First-principles data

DFT (PBEsol) gives GaAlS2Se (Cm) (+1% biaxial strain in the (100) plane) a low-frequency dielectric constant of 9.